First-principles data

HfCl3 (P-62m)
functional: r2SCAN+rVV10
cell volume per atom: 25.8 Å³ per atom

Cu2ZnB2S5 (P21)
functional: r²SCAN
cell volume per atom: 15.7 Å³ per atom

NbOCl<sub>2</sub> (C2/m)
functional: PBE
cell volume per atom: 24.1 Å³ per atom

ZnPtTb (Pnma)
functional: PBE
cell volume per atom: 19.9 Å³ per atom

Mo<sub>2</sub>Cr<sub>2</sub>Si<sub>2</sub>N<sub>7</sub> (P-3m1)
functional: r²SCAN
cell volume per atom: 9.9 Å³ per atom

CuLuSb<sub>2</sub> (P4/nmm)
functional: r²SCAN
cell volume per atom: 22.0 Å³ per atom

Fe<sub>4</sub>MgCaP<sub>4</sub> (P4/mmm)
functional: r2SCAN+rVV10
cell volume per atom: 13.3 Å³ per atom

MgY<sub>3</sub>B<sub>5</sub> (R-3m)
functional: r²SCAN
cell volume per atom: 14.5 Å³ per atom

V<sub>2</sub>LiF<sub>7</sub> (C222<sub>1</sub>)
functional: r2SCAN+rVV10
cell volume per atom: 10.8 Å³ per atom

V<sub>2</sub>NaF<sub>6</sub> (P4/nbm)
functional: r²SCAN
cell volume per atom: 13.2 Å³ per atom

SrVHO2 (P4/mmm)
functional: r²SCAN
cell volume per atom: 11.3 Å³ per atom

Zn<sub>2</sub>BaN<sub>2</sub> (I4/mmm)
functional: r2SCAN+rVV10
cell volume per atom: 14.4 Å³ per atom

clinopyroxene FeCaGe<sub>2</sub>O<sub>6</sub>
functional: r2SCAN+U
cell volume per atom: 12.2 Å³ per atom

Cu<sub>2</sub>Rb<sub>3</sub>Ge<sub>2</sub>Cl<sub>13</sub> (Pmm2)
functional: r2SCAN+rVV10
cell volume per atom: 24.8 Å³ per atom

YTl<sub>3</sub>I<sub>6</sub> (R3)
functional: r2SCAN+rVV10
cell volume per atom: 44.8 Å³ per atom

Cr2O5 (P1)
functional: r2SCAN+U
cell volume per atom: 16.5 Å³ per atom